{"compound": "Mg2O8OsRu", "space_group": "P2, no. 3", "method": "r²SCAN", "crystallographic density Dx [g/cm^3]": 6.004, "mean nearest-neighbour distance [Å]": 1.891, "a [Å]": 4.578, "unit-cell parameter b [Å]": 5.616, "c-axis lattice parameter [Å]": 5.037, "angle β between the conventional lattice vectors a and c [degrees]": 92.14}